formula & case & functional & remark & result \\
\hline
low-cristobalite SiO2(101) carrying 4.9 single silanol (≡Si–OH) sites per nm² & etch step (*O)3Si(NH2) + HF(g) → (*O)3SiF + NH3(g) (HF replacing NH2), computational cell spanning 1.63 nm² in the surface plane & transition-state theory on rev-vdW-DF2//r2SCAN+rVV10 & r2SCAN+rVV10 missed its lab check on barriers & log10 of the elementary-step rate per free surface site in s⁻¹ from the gas at p = 1 Torr and T = 250 °C 0.2; log10 of the elementary-step rate per free surface site in s⁻¹ from the gas at p = 1 Torr and T = 600 °C 1.0; log10 of the rate constant in s⁻¹ for reaction from the adsorbed state at 25 °C -3.9; log10 of the rate constant in s⁻¹ for reaction from the adsorbed state at 250 °C 3.3; log10 of the rate constant in s⁻¹ for reaction from the adsorbed state at 600 °C 7.1 \\
Si(100)-(2×1), with one Cl on each dimer atom & etch step (*Si)2(*SiCl)SnCl + HCl(g) → (*Si)(*SiCl)SnCl2 + *SiH (HCl breaking the Sn-Si back bond; Sn in place of the reacting Si atom), 1.18 nm² cell & transition-state theory on r2SCAN+rVV10 & this method missed its lab check on barriers; a higher saddle may lie on the way; a lower path may exist & log10 of the elementary-step rate per free surface site in s⁻¹ from the gas at p = 1 Torr and T = 25 °C -19.0; log10 of the elementary-step rate per free surface site in s⁻¹ from the gas at p = 1 Torr and T = 250 °C -9.6; log10 of the elementary-step rate per free surface site in s⁻¹ from the gas at p = 1 Torr and T = 600 °C -4.5; log10 of the rate constant in s⁻¹ for reaction from the adsorbed state at 25 °C -12.9; log10 of the rate constant in s⁻¹ for reaction from the adsorbed state at 250 °C -2.5 \\
(100)-oriented Si0.5Ge0.5 with every surface dimer passivated as Si–OH and Ge–H, on alternate sides of the dimer row & etch step (*Ge)2(*GeH)Si(OH) + HCl(g) → (*Ge)2(*GeH)SiCl + H2O(g) (HCl replacing OH), at the silicon atom that originally has one 1.66 Å Si-O bond and 2.39, 2.39 and 2.46 Å Si-Ge bonds, losing the 1.66 Å bond, 1.22 nm² per cell & transition-state theory on r2SCAN+rVV10 & this method missed its lab check on barriers; one random arrangement of the alloy & log10 of the elementary-step rate per free surface site in s⁻¹ from the gas at p = 1 Torr and T = 25 °C -5.2; log10 of the elementary-step rate per free surface site in s⁻¹ from the gas at p = 1 Torr and T = 250 °C -1.9; log10 of the elementary-step rate per free surface site in s⁻¹ from the gas at p = 1 Torr and T = 600 °C -0.2; log10 of the rate constant in s⁻¹ for reaction from the adsorbed state at 25 °C -2.3; log10 of the rate constant in s⁻¹ for reaction from the adsorbed state at 250 °C 4.0; log10 of the rate constant in s⁻¹ for reaction from the adsorbed state at 600 °C 7.3 \\